Calculations on the (110) facet of orthorhombic PtCeSi₂ [No. 63] with r²SCAN yield a surface formation energy of 1.37 J m⁻². Calculations on tetragonal MgSb₂O₆ (magnesium antimonate) [No. 136] (temperature: 300, mass of: Mg, mass: 121.8) with Boltzmann equation in r²SCAN, with Mg's mass set to 121.8 yield a κ_l,avg (300 K, BTE, r2SCAN, mass of one element modified) of 26.17 W/(m K), a maximum directional κ_L at 300 K from the r2SCAN phonon Boltzmann transport equation with one element's mass modified of 27.91 W/(m K), a smallest principal component of the lattice thermal conductivity tensor at 300 K from the Boltzmann transport equation with r²SCAN and a modified mass for one element of 25.30 W/(m K), a ratio of maximum to minimum directional lattice thermal conductivity at 300 K from the Boltzmann transport equation with r2SCAN and an altered atomic mass for one element of 1.10, a κ_lat (avg., isotopically pure, 300 K, r2SCAN-BTE, mass of one element modified) of 27.99 W/(m K) and a mean relative phonon linewidth at 300 K (BTE, r2SCAN, one element's mass changed) of 0.67 %. With r²SCAN, we obtain for La4IrHg [F-43m] an E_form of -0.58 eV per atom. Calculations on BiAsS3 [P21/c] with a photodiode's simulation (drift-diffusion, with HSE06's gap and carriers and r²SCAN's spectrum) (remark: for evenly absorbed light, since the calculation absorbs none) yield a photodiode 3 dB bandwidth of 1.65 GHz and a saturation photocurrent per unit area of 847.1 A/cm². With Boltzmann equation in r²SCAN+rVV10, we obtain for GaAlSb2 [R3m] a Wigner coherence term as a fraction of the total lattice thermal conductivity at 300 K (r2SCAN, Boltzmann transport) of 0.13 %, a r2SCAN+rVV10 anisotropy ratio (max/min) of the lattice thermal conductivity at 300 K of 1.08, a vdW-corrected r2SCAN phonon thermal conductivity κ_ph in the direction of poorest heat conduction at 300 K of 38.12 W/(m K), a mean phonon Γ/ω (r2SCAN+vdW, 300 K) of 0.4 % and a direction-averaged lattice contribution to the thermal conductivity at 300 K from Boltzmann transport theory at the r2SCAN level of 40.16 W/(m K). Calculations on MgAg6Sn [Pmm2] (spin-orbit: if heavy) with the bands' velocities (r²SCAN, with PBEsol's spin-orbit correction) yield a r2SCAN plasma frequency of 6.83 eV. With r²SCAN, we obtain for the (121) facet of orthorhombic NiCoMg [No. 74] a work function φ of 4.07 eV. Calculations on Ti2NiSi2 [C2/m] with r²SCAN yield a crystallographic density D_x of 5.06 g/cc, a decomposition energy (negative if stable) of 32 meV atom⁻¹, a cohesive energy of the solid of 5.48 eV per atom and an electronic density of states at the Fermi level N(E_F) of 0.67 per eV per atom.